Computed values

Crystal; Symmetry; System; Method; Result; experimental value
YSi2; No. 191; +1.2% uniaxial strain along [1-100]; r2SCAN+rVV10; computed band gap 0.0 eV; unstrained YSi2 (phase not stated): band gap 0 eV (metallic, no gap)
ordered Mg0.2Zn0.8Se0.6Te0.4; No. 160; -; HISS; "computed smallest direct gap 1.963 eV; hole mass (harmonic mean over directions) 0.373 m_e"; -
Th2N2Se; No. 164; +1% uniaxial strain along [1-100]; DFT (PBEsol); "energy relative to the unstrained cell 0.886 meV/atom; uniaxial stress, positive in tension 1.488 GPa"; -
Ca3Ga2As4; No. 15; -; MGGAC; hole mass (harmonic mean over directions) 0.306 m_e; -